First-principles data

CoRh3As4P4 (No. 1) by WC (remark: doubtful: it includes the strain energy of another functional's geometry) → alloy formation enthalpy from the P21/c parent compounds RhAsP and CoAsP 15.36 meV atom⁻¹
CoRhAs2P2 (No. 7) by WC (remark: doubtful: it includes the strain energy of another functional's geometry) → alloy formation enthalpy from the P21/c parent compounds RhAsP and CoAsP 23.17 meV atom⁻¹